In2Al2P3As (space group No. 6) | r²SCAN+rVV10 | transverse speed of sound in a polycrystal: 3.146 km/s | elastic Debye temperature: 364.8 K